| Formula | Symmetry | System | Theory | Remark | Result |
|---|---|---|---|---|---|
| Cu$_2$PtLa | R3m, No. 160 | - | r²SCAN | - | cell volume per atom 19.5 Å^3/atom |
| Co$_2$ZrCa | P4/mmm, No. 123 | - | HSE | doubtful | cell volume per atom 19.7 Å^3/atom |
| Lu$_2$SrSe$_4$ | Fd$\bar{3}$m, No. 227 | - | MACE-MPA-0 (machine-learned potential) | - | cell volume per atom 31.2 Å^3/atom |
| Al$_3$In$_2$P$_5$ | R3m, No. 160 | - | GGA-PBEsol | - | m$_e$* 0.35 m_e |
| Sn$_3$CdSe$_4$ | P4/mmm, No. 123 | - | DFT-LDA | - | formation energy per atom -0.39 eV atom⁻¹ |
| La2CrMoO8 | C2 | +2% uniaxial strain along [001] | r²SCAN | doubtful | energy difference ΔE with respect to the unstrained lattice 1.099 meV atom⁻¹; uniaxial stress (tension positive) 1.352 GPa |
| In$_5$As$_2$Sb$_3$ | R3m, No. 160 | - | PET-OMAD-S (machine-learned potential) | - | formation energy per atom -0.10 eV atom⁻¹ |
| SnZnAg$_2$Te$_4$ | I$\bar{4}$, No. 82 | - | r²SCAN | without LO-TO splitting | ω$_{max}$(Γ) 179 1/cm |
| In$_6$Ir | P4/mmm, No. 123 | - | HISS | - | cell volume per atom 23.7 Å^3/atom |
| ZnPtBa | P6$_3$/mmc, No. 194 | - | SevenNet-l3i5 (machine-learned potential) | - | Hill shear modulus 13.00 GPa; modulus of elasticity (Hill average) 36.10 GPa; elastic tensor component C$_{11}$ 80.67 GPa; elastic tensor component C$_{12}$ 64.23 GPa; elastic tensor component C$_{13}$ 41.11 GPa; elastic tensor component C$_{33}$ 56.87 GPa |
| Hf2PtS5Se | P3m1 | +2% uniaxial strain along [1-100], other dimensions held | DD-RSH-CAM | - | calculated E$_g$^dir 2.104 eV |
| NbLuO$_4$ | P2$_1$/c, No. 14 | - | GGA-PBEsol | doubtful | hole effective mass (harmonic mean over directions) 0.888 m_e |
| NiPd$_4$ | C2/m, No. 12 | - | r²SCAN | - | cell volume per atom 14.3 Å^3/atom |
| CaRh3Sn2 | P6mm | - | PET-OMat-S (machine-learned potential) | - | elastic tensor component C$_{44}$ 58.93 GPa; Poisson's ratio from the Hill-averaged bulk and shear moduli 0.273; aggregate compressional wave velocity V$_P$ 4.683 km/s; v$_t$ (polycrystal) 2.616 km/s; elastic Debye temperature θ$_D$ 316.8 K |
| Zn$_2$MgSe$_3$ | P31m, No. 157 | in the MgZn$_2$S$_3$ lattice | HSE | - | calculated E$_g$^dir 3.356 eV |
| Pt$_2$S$_3$Te | P3m1, No. 156 | - | BEEF-vdW | doubtful: it relaxed to a cell whose proportions differ from the given one's by over 8% | bulk modulus 21 GPa |